rock salt AgCl, (001) slab, 14.0 Å slab by PET-MAD-S 1.6+D3(BJ) (machine-learned potential) → surface energy σ 0.4 J m⁻²